Computed values

1. bare copper(111), tricarbonyl(trimethylenemethane)ruthenium adsorbed on a full inhibitor layer of trichloro(propyl)silane (bound by Si(nPr)Cl3 → SiC3H7Cl2* + Cl*; 2.0 per nm²), less one molecule per cell,, supercell area of 1.48 nm²: transition-state theory on optB88-vdW//r²SCAN+rVV10 (remark: not checked against measurements; with estimated vibrations) log10 of the first-order rate constant for molecular desorption in s⁻¹ at 150 °C 10.4, log10 of the first-order rate constant for molecular desorption in s⁻¹ at 250 °C 11.9, log10 of the first-order rate constant for molecular desorption in s⁻¹ at 350 °C 12.8
2. bare tungsten(110), H2 adsorbed on a full inhibitor layer of 1,3-dimethylimidazol-2-ylidene (bound by IMe → C5H7N2* + ½ H2; 3.4 per nm²), supercell area of 1.48 nm²: transition-state theory on optB88-vdW//r²SCAN+rVV10 (remark: r2SCAN+rVV10 missed its lab check on layers' densities and losses) log10 of the first-order rate constant for molecular desorption in s⁻¹ at 150 °C 12.4, log10 of the first-order rate constant for molecular desorption in s⁻¹ at 250 °C 12.4, log10 of the first-order rate constant for molecular desorption in s⁻¹ at 350 °C 12.4, log10 of the first-order rate constant for molecular desorption in s⁻¹ at 450 °C 12.3
3. Si-H-terminated α-cristobalite SiO<sub>2</sub>(101) (4.9 groups/nm²), (cyclopentadienyl)tris(dimethylamido)hafnium adsorbed, supercell area of 1.63 nm²: transition-state theory on optB88-vdW//r²SCAN+rVV10 (remark: not checked against measurements) log10 of the first-order rate constant for molecular desorption in s⁻¹ at 150 °C 10.2, log10 of the first-order rate constant for molecular desorption in s⁻¹ at 250 °C 11.9, log10 of the first-order rate constant for molecular desorption in s⁻¹ at 350 °C 13.0
4. amorphous HfO<sub>2</sub> with a surface F density of 6.7 nm⁻², HfCl4 adsorbed on a full inhibitor layer of aniline (bound by aniline → aniline*; 3.3 per nm²), supercell area of 1.19 nm²: transition-state theory on rev-vdW-DF2//r²SCAN+rVV10 (remark: not checked against measurements; one patch of a glass that a learned potential made; the slab has a lower form; with estimated vibrations) log10 of the first-order rate constant for molecular desorption in s⁻¹ at 150 °C 12.4
5. TiN(111), with a full layer of F in the places of the next N, MoOCl4 adsorbed, 0.93 nm² cell: transition-state theory on rev-vdW-DF2//r²SCAN+rVV10 (remark: not checked against measurements; includes a rearrangement of the surface) log10 of the first-order rate constant for molecular desorption in s⁻¹ at 150 °C 12.9